Calculated properties

SevenNet-l3i5 (machine-learned potential) predicts that orthorhombic BaSrGe4O6 (Amm2, no. 38) has a K0 of 41 GPa.